Calculated properties

HSE06 predicts that the hafnium-hafnium pair (Hf$_{Ge}$–Hf$_{Ge}$) in alpha-quartz germanium(IV) oxide [P3$_1$21, No. 152] (charge +1, spin 1/2, about C1 symmetry, nucleus: O with 2 Hf at 2.09 to 2.13 Å, with the most spin) (remark: a lower, rearranged state exists) has a p-orbital spin population in the atom's PAW sphere of 0.681 electrons.